Simulation summary

LaRhSn2 (space group C2/m) was studied in vdW-DF-cx, where its average DOS within approximately ±0.4 eV of the Fermi level equals 0.506 states/eV per atom.
Within SCAN+rVV10, Pt_Y (q = 0) in YPtAuIn (space group F-43m) (32-atom cell) is found to have an average DOS within approximately ±0.4 eV of the Fermi level of 0.416 states/eV per atom.
Within DFT (r2SCAN), Co_Si in Mn5Si3-type Zr5Si3 (1 in 12) is found to have an average DOS within approximately ±0.4 eV of the Fermi level of 0.619 states/eV per atom.
Neutral vanadium on the manganese site in V5MnSi2 (space group P-4m2) (32-atom cell) was studied in DFT (r2SCAN), where its average DOS within approximately ±0.4 eV of the Fermi level equals 0.935 states/eV per atom.
Within hybrid DFT (HSE06), IrO2 (space group Pa-3) is found to have an average DOS within approximately ±0.4 eV of the Fermi level of 0.541 states/eV per atom.
Within DFT (PBEsol), N_i (q = 0) in Ti3Rh2NiGaAl2 (space group Amm2) (27-atom cell) is found to have an average DOS within approximately ±0.4 eV of the Fermi level of 0.579 states/eV per atom.
Within DFT (PBEsol), Ag_Au (next to 2 Au and 10 Cu) in Au3Cu13 (space group Amm2) (1 in 6) is found to have an average DOS within approximately ±0.4 eV of the Fermi level of 0.294 states/eV per atom.
P substituting for Se (site 3 of 4) in Hf3VS4Se4 (space group Pm) (25% P) was studied in BEEF-vdW, where its average DOS within approximately ±0.4 eV of the Fermi level equals 0.274 states/eV per atom, its degree of spin polarisation around EF equals 14.92 %, its total spin moment per cell equals 0.114 μB and its largest local spin magnetic moment μ_spin equals 0.182 μB.
Within optPBE-vdW, Hf5ZrN5 (space group C2/m) is found to have an average DOS within approximately ±0.4 eV of the Fermi level of 0.357 states/eV per atom.
Zr_W in TiTa6W (space group Pm-3) (1 in 4) was studied in DFT (PBEsol), where its average DOS within approximately ±0.4 eV of the Fermi level equals 1.048 states/eV per atom.
Within DFT (PBEsol), Cr_V in VZn7 (space group Fm-3m) (1 in 4) (remark: doubtful) is found to have an average DOS within approximately ±0.4 eV of the Fermi level of 0.379 states/eV per atom, a degree of spin polarisation around EF of 0.12 %, a total spin moment per cell of 0.872 μB and a largest local spin magnetic moment μ_spin of 2.025 μB.
Within v2-sregTM, Ag_i (q = 0) in Ba2AgZn4Al3 (space group P-4m2) (40-atom cell) is found to have an average DOS within approximately ±0.4 eV of the Fermi level of 0.479 states/eV per atom.